Computed values

PBEsol predicts that Si: the Si(001) surface with 1 As, 1 P and 4 H added, structure db1833 has an energy difference ΔE with respect to the starting configuration of -2.39 eV.